According to r2SCAN+rVV10, rosiaite-type MnSb₂O₆ has a density of 6.07 g/cm³, an energy above competing phases of 46 meV/atom and a cohesive energy of 4.62 eV/atom.
At the r2SCAN+U+rVV10 level, Rb3Fe2Cl9 (P63mc) shows a density of 3.22 g/cm³ and an energy above competing phases of -19 meV/atom.